DFT results

crystal	space group	case	functional	result
beryllium selenide	#164	S_Se center, 1/18 substitution	r2SCAN+D3(BJ)	unit-cell edge length a 3.623 angstrom; c-axis lattice parameter 6.366 angstrom; average of the 4 shortest interatomic distances from the doping site 2.121 angstrom; volume change per atom -0.715 %
ordered SnSi₂.₅Ge₀.₅C₃	#8	Ga_Si center (site 2 of 5), 6.67% Ga substitution	r2SCAN+rVV10+SOC	mean density of states in a window of roughly ±0.4 eV centred on EF 0.076 states/eV per atom